First-principles data

Within r²SCANh, CaBe8Cd7Sn16P32 (space group P-4) is found to have a total magnetic moment per atom of 0.0 Bohr magnetons per atom.
Within r²SCAN+rVV10, ilmenite-type ZnTiO3 (space group R-3) is found to have a total magnetic moment per atom of 0.0 Bohr magnetons per atom.
Within r²SCAN, RbCuIn6 (space group P4/mmm) is found to have a total magnetic moment per atom of 0.0 Bohr magnetons per atom.
LaAuTe2 (space group Pbcm) was studied in r²SCAN+rVV10, where its total magnetic moment per atom equals 0.0 Bohr magnetons per atom.
Na2Pb3S4 (space group R-3m) was studied in optB86b-vdW, where its total magnetic moment per atom equals 0.0 Bohr magnetons per atom.
Within r²SCAN+rVV10, In7SbSe20 (space group Cm) is found to have a total magnetic moment per atom of 0.0 Bohr magnetons per atom.
Within r²SCAN+rVV10, La4O (space group Pm-3m) is found to have a total magnetic moment per atom of 0.1 Bohr magnetons per atom.
La32N31Se (space group Pm-3m) was studied in r²SCAN, where its total magnetic moment per atom equals 0.0 Bohr magnetons per atom.
Within r²SCANh, Sr15InGe16O48 (space group Fmm2) is found to have a total magnetic moment per atom of 0.0 Bohr magnetons per atom.
Within r²SCAN, RbGe3As3 (space group Pnma) is found to have a total magnetic moment per atom of 0.0 Bohr magnetons per atom.
La2Cu5Ga3 (space group Pm) was studied in r²SCAN, where its total magnetic moment per atom equals 0.0 Bohr magnetons per atom.
Within HSE06+D3, Ca5In2Sb6 (space group Pbam) is found to have a total magnetic moment per atom of 0.0 Bohr magnetons per atom.
Within r²SCAN+rVV10, Cu3AsTe4 (space group Cm) is found to have a total magnetic moment per atom of 0.0 Bohr magnetons per atom.
Within r²SCAN, Zr6O (space group P2221) is found to have a total magnetic moment per atom of 0.0 Bohr magnetons per atom.
TiNb2Mo (space group Fm-3m) was studied in r²SCAN, where its total magnetic moment per atom equals 0.0 Bohr magnetons per atom.
Within r²SCAN, YZrSb (space group I4/mmm) (remark: the magnetic order is undecided) is found to have a total magnetic moment per atom of 0.1 Bohr magnetons per atom.